Simulation summary

intermetallic MnAu6Zn (space group C2/m) by WC -> net magnetization 0.52 μ_B/atom
HKS (space group Pmc21) by PBEsol -> me* 0.50 m0
KSrP (space group P4/nmm) by PBEsol -> lowest zone-centre optic mode frequency (negative when imaginary) 14.65 cm^-1, strong-absorption onset (α = 10 μm⁻¹) 2.009 eV, R(589 nm) 29.28 %, optical constant n at 589 nm 3.249, absorption index k at 589 nm 0.568, optical constant n at 193 nm 0.893
Sb2InSn (space group P4/mmm), -1% biaxial strain in the (001) plane by HSE06 -> cell volume per atom 27.8 Å³/atom